Computed values

[DFT (PBEsol)] CaMgSe2 in R-3m: electron effective mass = 0.41 m_e
[DFT-LDA] KSrHgAs in F-43m (remark: doubtful): electron effective mass = 0.18 m_e